Computed values

Formula	Space group	Functional	Result
BaCaGe2	Pnma	r2SCAN	(ρλ)_max (worst transport axis) 153 ×10⁻¹⁶ Ω m²
CdH2Cl2	C2/m	r2SCAN+rVV10	effective hole mass parallel to a 2.6 m₀; hole effective mass along b 2.6 m₀
tetragonal Y5AgAu4	P4/mmm	r2SCAN	modulus of rigidity 33.6 GPa; E 89.6 GPa; Poisson's coefficient ν 0.33; ρ_calc 9.59 g/cm³; bulk modulus of elasticity 89.4 GPa; elastic anisotropy index Aᵁ 0.01
trigonal AgSb4Te7	P-3m1	r2SCAN+rVV10	centre of gravity of the occupied Te 5s states with respect to the Fermi energy -11.19 eV; per-atom electron population of the occupied Te(5p) states 4.3; centre of gravity of the occupied Te 5p states with respect to the Fermi energy -2.73 eV